Simulation summary

Within r2SCAN meta-GGA, Y₂Ni₂Ga in Immm, orthorhombic (biaxial ε∥ = -0.75%, (001) plane) (remark: without LO-TO splitting) is found to have a top optical phonon of 216 cm⁻¹.

Within GGA-PBEsol, Cu₂GeSTe₂ in Imm2, orthorhombic (uniaxial strain ε = +3% along [001]) is found to have a lowest optical phonon at the zone centre (negative if imaginary) of 51.82 cm⁻¹.

ZrTiN₂ in P-6m2, hexagonal was studied in HSE06 hybrid DFT, where its density of states within about 0.2 eV of the Fermi level equals 0.231 states/eV per atom and its mean Fermi velocity equals 5.882 10⁵ m/s.

In₂PbBr₆ in R3, rhombohedral was studied in PET-OMat-S+D3(BJ) (machine-learned potential) (remark: without LO-TO splitting), where its top optical phonon equals 218 cm⁻¹.

Cs₂PbCl₂At₂ in I4/mmm, tetragonal (under 1.5 GPa pressure) was studied in r2SCAN+SOC, where its volume equals 42 Å³ per atom.

L12 CrPt₃ (biaxial ε∥ = -1.5%, (001) plane) was studied in PET-OMat-S (machine-learned potential), where its lowest optical phonon at the zone centre (negative if imaginary) equals 109.1 cm⁻¹.

Pd2CuAl in Cmmm was studied in GGA-PBEsol, where its Poisson's ratio (Hill average) equals 0.342, its longitudinal speed of sound in a polycrystal equals 5.328 km/s, its transverse speed of sound in a polycrystal equals 2.613 km/s and its elastic Debye temperature equals 367.4 K.

Within r2SCAN meta-GGA, Mg₃Te₂S in Cc, monoclinic (biaxial ε∥ = -1.5%, (001) plane) is found to have a longest distance from Mg to its first shell of neighbours of 2.790 Å and a strain normal to the (001) plane of 1.152 %.

β1-Cu₃Al (biaxial ε∥ = +2%, (111) plane) was studied in DFT-LDA, where its lowest optical phonon at the zone centre (negative if imaginary) equals 165.6 cm⁻¹.

Within HSE06 hybrid DFT, SrCaMgN₆C₆O₆ in R3, rhombohedral is found to have a bulk modulus of 70 GPa.

Within MACE-MPA-0+D3(BJ) (machine-learned potential), CdZn5SSe5 in Pm is found to have a shear modulus (Hill average) of 23.83 GPa, a Young's modulus (Hill average) of 63.42 GPa, a Poisson's ratio (Hill average) of 0.331, a longitudinal speed of sound in a polycrystal of 4.266 km/s, a transverse speed of sound in a polycrystal of 2.145 km/s and an elastic Debye temperature of 251.3 K.

Within r2SCAN+SOC, Tl₃VSe₄ in I-43m, cubic is found to have an energy of formation of -0.6 eV per atom.

Ti₆Zn₂AlIn₃ in I4mm, tetragonal was studied in r2SCAN meta-GGA, where its lowest optical phonon at the zone centre (negative if imaginary) equals 86.68 cm⁻¹.

Within GGA-PBEsol, Ga5AlP4As2 in P3m1 (+1% uniaxial strain along [11-20]) is found to have a volume of 21 Å³ per atom.

MoGeO₂ in C2/m, monoclinic (biaxial ε∥ = -2%, (010) plane) was studied in TPSS, where its density of states within about 0.2 eV of the Fermi level equals 0.337 states/eV per atom and its mean Fermi velocity equals 6.225 10⁵ m/s.

Within AM05, La₃Ga₂ in I4/mmm, tetragonal is found to have a density of states within about 0.2 eV of the Fermi level of 1.073 states/eV per atom.

Within GGA-PBEsol, GaInF₄ in C2/c, monoclinic (remark: without LO-TO splitting) is found to have a top optical phonon of 571 cm⁻¹.

Within M05-2X, InSbSeTe₂ in C2/m, monoclinic (remark: doubtful) is found to have a computed smallest direct gap of 2.207 eV.

Within HSE06 hybrid DFT, Pb₃ZnS₃Te in R3m, rhombohedral is found to have a lowest optical phonon at the zone centre (negative if imaginary) of 33.71 cm⁻¹.

Ba₂OsBiO₆ in R-3, rhombohedral was studied in B3LYP (remark: not the ground state), where its net moment equals 0.3 μB per atom.

Within DFT-LDA, Ga2TeS4 in C2/m is found to have an energy of formation of -0.5 eV per atom.

Mg₂CdZnS₄ in Amm2, orthorhombic was studied in GGA-PBEsol, where its lowest optical phonon at the zone centre (negative if imaginary) equals 48.03 cm⁻¹, its mean electronic relative permittivity equals 5.079, its mean lattice thermal conductivity at 300 K equals 9.044 W/(m K), its mean lattice thermal conductivity at 300 K with a single isotope of each element equals 9.326 W/(m K) and its long-wavelength refractive index (mean over directions) equals 2.254.

Within GGA-PBEsol, BaCaAu₂Zn₂ in P-3m1, trigonal is found to have an energy of formation of -0.6 eV per atom.

Within GGA-PBEsol, MgYAu₂ in Fm-3m, cubic (remark: doubtful: two programs disagree under PBEsol) is found to have a resistivity at 300 K of 17 μΩ cm.

Li₂SnO₃ in Cmmm, orthorhombic (uniaxial strain ε = +2.4% along [100]) was studied in DSH, where its computed smallest direct gap equals 5.915 eV.

Ga₃SeS₂ in P-1, triclinic was studied in r2SCAN+rVV10 (remark: doubtful: it includes the strain energy of another functional's geometry), where its energy of mixing from GaS and GaSe in the R-3m structure equals 2.880 meV/atom.

Ga5Al3Sb4As4 in Amm2 was studied in PET-OMat-S (machine-learned potential), where its lowest optical phonon at the zone centre (negative if imaginary) equals 50.28 cm⁻¹.

Within r2SCAN meta-GGA, zinc-blende CdS in F-43m (+1% uniaxial strain along [001]) is found to have a computed smallest direct gap of 1.514 eV. As measured, unstrained CdS (zincblende, F-43m) has a band gap of 2.4 eV (300 K, direct).

Within TM, HfSeH₂ in R3m, rhombohedral is found to have a volume of 12 Å³ per atom.

Within r2SCAN+rVV10, HfMo₂Se₅Te in Cm, monoclinic (remark: without LO-TO splitting) is found to have a top optical phonon of 330 cm⁻¹.

Within WC, CaZn₂In in Fm-3m, cubic (remark: doubtful) is found to have a mean Fermi velocity of 10.32 10⁵ m/s.

Within r2SCAN meta-GGA, Ti₂TaCN₂ in Imm2, orthorhombic is found to have a volume of 10 Å³ per atom.